First-principles data

Si(100)-(2×1) slab fully Cl-capped at the dimers, one Cl per dimer atom, etch step Cl(g) → Cl (on its neighbour Si), with the surface's C-Si (the named bond) parted (the first reaction of Cl• near the C-Si dimer bond of (*Si)2(*SiCl)CCl; C in place of the reacting Si atom), surface area of 1.18 nm² per cell by RPBE//r2SCAN+rVV10 (remark: not checked against measurements; its electronic state is in doubt; without the halogen atom's spin-orbit coupling) -> energy of the product relative to the separated reactants -1.45 eV
Al(C2H5)2Cl(a) → Al(C2H5)Cl(a) + C2H5(a), RuAl(110), Al/Ru termination by rev-vdW-DF2 (remark: this method puts whole depositions too far uphill) -> Δ_rE for separately adsorbed species -0.19 eV
NH3* → NH2* + H* on I-precovered Al/Co-terminated CoAl(110) (3.3 I/nm²), in-plane cell area 0.91 nm² by r2SCAN+rVV10//rev-vdW-DF2 (remark: not checked against measurements; the slab's lower magnetic state isn't used) -> Δ_rE for separately adsorbed species -0.66 eV
α-cristobalite SiO2(101) with a single-silanol surface concentration of 4.9 × 10¹⁴ cm⁻², reaction Mg-O-H* + ZrCl4 → Mg-O-ZrCl3* + HCl (next cycle's ligand exchange; following O-H* + MgCp2 → O-Mg(C5H5)* + CpH and then O-Mg(C5H5)* + H2O → O-Mg(OH)* + CpH; the grafted Mg is bonded to two O and one OH of the surface), in-plane supercell area of 1.63 nm² by rev-vdW-DF2//r2SCAN+rVV10 (remark: not checked against measurements; the reference surface relaxed to a lower form; the starting fragment isn't quite the equation's; the surface rearranged as it relaxed) -> E(separated products) − E(separated reactants) -0.13 eV
H scission from adsorbed tmeda to give CH3N(CH3)CH2CHN(CH3)CH3* and H* on Co/Si-terminated CoSi2(110), tmeda: tetramethylethylenediamine by RPBE//rev-vdW-DF2 (remark: not checked against measurements) -> Δ_rE for separately adsorbed species 0.00 eV
dissociation of SiH4* into SiH3* and H* on the Si-terminated NbSi2(10-12) surface precovered with 13.7 Si atoms/nm², in-plane cell area 1.53 nm² by rev-vdW-DF2 (remark: not checked against measurements; the layer has a lower arrangement that the search missed) -> Δ_rE for separately adsorbed species -0.81 eV
CH3C(CH2)NH2* → CH3C(CH)NH2* + H*, Al/Cu-terminated θ-CuAl2(101) by rev-vdW-DF2 (remark: not checked against measurements) -> Δ_rE for separately adsorbed species -0.04 eV
splitting of chemisorbed SiCl2I2 into adsorbed SiClI2 and a chlorine adatom on Si-terminated Mo5Si3(110) by r2SCAN+rVV10//rev-vdW-DF2 (remark: not checked against measurements) -> Δ_rE for separately adsorbed species -1.67 eV
Hf(NH)Cl(a) → HfCl(a) + NH(a), HfN(100), Hf/N termination by RPBE//rev-vdW-DF2 (remark: this method puts whole depositions too far uphill) -> Δ_rE for separately adsorbed species 2.17 eV
reaction Al(CH3)3* → Al(CH3)2* + CH3* on Al/Ni-terminated NiAl(110) precovered with 3.0 Me-amd per nm², 1.64 nm² cell, Me-amd: N,N'-dimethylacetamidinate by RPBE//rev-vdW-DF2 (remark: this method puts whole depositions too far uphill) -> Δ_rE for separately adsorbed species 2.07 eV
Si2H6* dissociation into SiH3SiH2* + H* on the Ru(0001) surface at an acac coverage of 2.5 nm⁻², 1.59 nm² cell, acac: acetylacetonate by RPBE//rev-vdW-DF2 (remark: not checked against measurements; an adsorbate has partly split; an adsorbed state may be short-lived; it may split as it lands) -> Δ_rE for separately adsorbed species -0.52 eV
the reaction SiH2I2* → SiH2I* + I* on Si-terminated NiSi2(111) precovered with 5.2 CH2CHCH2 per nm², 1.15 nm² cell by RPBE//rev-vdW-DF2 (remark: not checked against measurements; the surface itself rearranges; the layer has a lower arrangement that the search missed; the search may have missed a lower arrangement of the layer) -> Δ_rE for separately adsorbed species 0.99 eV
otherwise H-terminated diamond(111), reaction SiH3* → SiH2* + H* (decomposition of an adsorbed fragment; the group's H moves to a surface C atom that is two bonds from its site) at two neighbouring top atoms (C-SiH3 and bare C), in-plane supercell area of 0.88 nm² by r2SCAN+rVV10 (remark: not checked against measurements) -> E_rxn -0.40 eV
bond scission in adsorbed C2H6 to give 2 CH3* on Ir(100) by rev-vdW-DF2 (remark: not checked against measurements) -> Δ_rE for separately adsorbed species -0.23 eV
reaction SiHI3* → SiHI2* + I* on Ni-terminated δ-Ni2Si(100) (axes b < a < c) precovered with 15.3 Si per nm², in-plane cell area 1.05 nm² by optB88-vdW//rev-vdW-DF2 (remark: not checked against measurements) -> Δ_rE for separately adsorbed species -1.10 eV
reaction Ni(cyclo[CCHCHCHCH])(Cp)* → Ni(Cp)* + cyclo[CCHCHCHCH]* on Al-terminated Ni2Al3(10-11) by optB88-vdW//rev-vdW-DF2 (remark: this method puts whole depositions too far uphill) -> Δ_rE for separately adsorbed species -0.74 eV